Computed values

Formula	System	Theory	Remark	Result
oxidative attack of HO2⁻ on the Si–Si bond of the Si(OH)3–SiH2SiH3 cluster model of Si in water	3 further explicit waters, etchant at 1 mol/L, multistep oxidation	ωB97M-V/C-PCM//B3LYP-D4	this method missed its lab check	Gibbs energy change ΔG for forming the prereaction complex from the separated reactants at 25 °C -22.9 kJ mol⁻¹; G(TS1) − G(separated reactants) for Si–O formation at 25 °C 6.6 kJ mol⁻¹; free energy ΔG of the reaction intermediate referenced to infinitely separated reactants (adduct, 25 °C) -9.7 kJ mol⁻¹; second transition-state free energy at 25 °C for silicon–oxygen bond formation with hydrogen transfer and cleavage of the Si–Si and O–O bonds, referenced to infinitely separated reactants 12.5 kJ mol⁻¹; Gibbs free energy of the product complex relative to the separated reactants at 25 °C -554.5 kJ mol⁻¹
cleavage of the Ga–O bond by H2SO4 in water for the Ga(OH)2(H2O)-OGa(OH)2(H2O) cluster model of Ga2O3	3 further explicit waters, etchant at 1 mol/L, its parts already together, a path on which the metal first binds the new group	LC-ωPBE-D3(BJ)/SMD//B3LYP-D4	this method missed its lab check; includes the metal's uptake of water; the metal may hold too few waters; forms with a further bridge, which can be much lower, were left out	Gibbs energy change ΔG for forming the prereaction complex from the separated reactants at 25 °C -54.9 kJ mol⁻¹; G(TS1) − G(separated reactants) for Ga–O formation at 25 °C -36.3 kJ mol⁻¹; ΔG(separated reactants → TS2) for Ga–O bond cleavage with transfer of hydrogen at 25 °C -12.2 kJ mol⁻¹; Gibbs free energy of the product complex relative to the separated reactants at 25 °C -57.2 kJ mol⁻¹
cleavage of the Si–H bond in the silicon cluster model Si(SiH3)3–H by HF in aqueous solution	no further explicit waters, etchant at 1 mol/L, direct path with no adduct	r2SCAN-D4/SMD//B3LYP-D4	this method missed its lab check	Gibbs energy change ΔG for forming the prereaction complex from the separated reactants at 25 °C 16.2 kJ mol⁻¹; transition-state Gibbs energy with respect to the separated reactants at 25 °C (Si-F bond forming, Si-H bond breaking, hydrogen transfer) 162.8 kJ mol⁻¹; Gibbs free energy of the product complex relative to the separated reactants at 25 °C -59.2 kJ mol⁻¹
hydrolytic cleavage of the germanium–silicon bond of the SiGe model compound Ge(SiH3)(OH)F-SiH3 by H2O in an aqueous medium	3 further explicit waters, in pure water, associative path	ωB97M-V/SMD//B3LYP-D4	this method missed its lab check	Gibbs energy change ΔG for forming the prereaction complex from the separated reactants at 25 °C 14.4 kJ mol⁻¹; relative Gibbs energy of intermediate 1 (adduct, 25 °C, separated reactants = 0) 65.4 kJ mol⁻¹; ΔG‡(TS2) with respect to the separated reactants for Ge–Si bond scission at 25 °C 158.3 kJ mol⁻¹; Gibbs free energy of the second intermediate (bond cleaved, new group on the central atom) relative to the separated reactants at 25 °C 155.6 kJ mol⁻¹; Gibbs free energy of the product complex relative to the separated reactants at 25 °C -12.6 kJ mol⁻¹
the aqueous oxidation of the Si-Si bond of SiH(SiH3)2-SiH3 (a cluster model of silicon) by H2O2	4 further explicit waters, etchant at 1 mol/L, multistep oxidation	ωB97M-V/SMD//B3LYP-D4	this method missed its lab check	Gibbs energy change ΔG for forming the prereaction complex from the separated reactants at 25 °C 30.8 kJ mol⁻¹; Gibbs free energy of the intermediate (bond intact) relative to the separated reactants at 25 °C 100.6 kJ mol⁻¹; relative Gibbs energy of TS2 at 25 °C (forming Si–O, breaking Si–Si and O–O, 2 H transfers, separated reactants = 0) 134.9 kJ mol⁻¹; Gibbs free energy of the product complex relative to the separated reactants at 25 °C -452.1 kJ mol⁻¹
the aqueous cleavage of the B-O bond of B(OH)F-OSi(OH)3 (a cluster model of borosilicate glass) by HF with HCl	3 further explicit waters, etchant at 1 mol/L, its parts already together, associative path	r2SCAN-D4/SMD//B3LYP-D4	this method missed its lab check	Gibbs energy change ΔG for forming the prereaction complex from the separated reactants at 25 °C 8.5 kJ mol⁻¹; Gibbs free energy difference ΔG at 25 °C of transition state 1 (B-F formation accompanied by H transfer) with respect to the sum of the isolated reactants 25.4 kJ mol⁻¹; relative Gibbs energy of intermediate 1 (adduct, 25 °C, separated reactants = 0) -4.6 kJ mol⁻¹; Gibbs free energy of the second intermediate (adduct) relative to the separated reactants at 25 °C -9.3 kJ mol⁻¹; Gibbs free energy of the product complex relative to the separated reactants at 25 °C -4.7 kJ mol⁻¹
HO2⁻ cleavage of the Si–N bond in SiH(OH)2–NHSiH3 (Si3N4 cluster model) in aqueous solution, without O–O bond scission	3 further explicit waters, etchant at 1 mol/L, associative path	ωB97M-V/C-PCM//B3LYP-D4	this method missed its lab check	Gibbs energy change ΔG for forming the prereaction complex from the separated reactants at 25 °C -16.2 kJ mol⁻¹; G(TS1) − G(separated reactants) for Si–O formation at 25 °C 13.8 kJ mol⁻¹; relative Gibbs energy of intermediate 1 (adduct, 25 °C, separated reactants = 0) 4.8 kJ mol⁻¹; Gibbs free energy change from the isolated reactants to the second transition state (hydrogen transfer) at 25 °C 23.4 kJ mol⁻¹; Gibbs free energy of the second intermediate (adduct) relative to the separated reactants at 25 °C 9.9 kJ mol⁻¹; free energy at 25 °C of the third activated complex (cleavage of the Si-N bond) with the separated reactants taken as zero 7.6 kJ mol⁻¹
Ge–Si bond oxidation in Ge(SiH3)F2-SiH3 (SiGe model cluster) by aqueous HO2⁻	3 further explicit waters, etchant at 1 mol/L, multistep oxidation	r2SCAN-D4/SMD//B3LYP-D4	this method missed its lab check	Gibbs energy change ΔG for forming the prereaction complex from the separated reactants at 25 °C 8.6 kJ mol⁻¹; relative Gibbs energy of intermediate 1 (adduct, 25 °C, separated reactants = 0) 2.4 kJ mol⁻¹; Gibbs energy of the second transition state relative to the separated reactants (Si-O forms and Ge-O breaks, 25 °C) 12.3 kJ/mol; ΔG_INT2 vs. infinitely separated reactants, intact bond, 25 °C -12.4 kJ mol⁻¹; G(Int3) − G(separated reactants), bond broken, nothing in its place, 25 °C -42.7 kJ mol⁻¹; Gibbs energy of the fourth transition state relative to the separated reactants (Ge-O forms and O-O breaks, 25 °C) -33.1 kJ/mol